[r²SCAN] NbFeCoZn (F-43m): distance between the nearest iron and zinc atoms = 2.58 Å, distance between the nearest niobium and cobalt atoms = 2.58 Å, distance between the nearest niobium and iron atoms = 2.58 Å
[r²SCAN] CaLa2Ir2 (P4/mbm): wavelength of the dip in reflectivity = 560 nm, reflectance at the local minimum of the reflection spectrum = 52 %
[r²SCAN+rVV10] Cs3Tm3PuS8 (R-3m): effective density of states in the valence band at 300 K = 6.8e+19 cm^-3, energy separation to the next valence band of the same spin = 0.00 eV, separation of the valence-band edges of the two spin channels = 0.42 eV
[r²SCAN+rVV10] Ba2HI2F (P-4m2): mh* (ab plane) = 2.1 m₀, c-axis hole effective mass = 1.3 m₀
[r²SCAN+rVV10] CsPbCdCl5 (C2/c): energy above the convex hull = 95 meV/atom, cohesion energy = 3.09 eV atom⁻¹, crystallographic density Dx = 3.81 g/cm^3, formation energy with SOC = -1.579 eV atom⁻¹
[r²SCAN] Sr2Cu2O5 (Ima2): largest spin magnetic moment in an atom-centered sphere = 0.34 μ_B, total energy of the lowest non-AM ordering minus that of the lowest AM ordering = -1.5 meV per magnetic atom
[r²SCAN+U] Ba2MgPuO6 (Fm-3m): Vzz at the Ba nucleus = 0.92 ×10²¹ V/m², η of the EFG at Ba = 0.00, absolute value of eQV_zz/h at the barium nucleus = 5.24 MHz, max. NQR freq. (Ba) = 2.62 MHz, Vzz at the Mg nucleus = 0.014 ×10²¹ V/m², η of the EFG at Mg = 0.11
[r²SCAN] Sc2Ni (Fd-3m): interband imaginary permittivity ε″ at 3 eV = 14, interband imaginary permittivity ε″ at 5 eV = 7.1
[r²SCAN] Cu3AsSe2S2 (C2): density of states at the Fermi level = 0.14 per eV per atom
[r²SCAN] Sc6MoAs2 (P-62m): 11 component of the elastic stiffness tensor in Voigt notation = 145 GPa, 12 component of the elastic stiffness tensor in Voigt notation = 69.8 GPa, 13 component of the elastic stiffness tensor in Voigt notation = 54.9 GPa, 33 component of the elastic stiffness tensor in Voigt notation = 120 GPa, 44 component of the elastic stiffness tensor in Voigt notation = 65.4 GPa
[r²SCAN] RhZn5 (Cmmm): interband imaginary permittivity ε″ at 3 eV = 18, interband imaginary permittivity ε″ at 5 eV = 8.6
[r²SCAN] TaNbAuZn (Cmm2): density of states at the Fermi level = 0.51 per eV per atom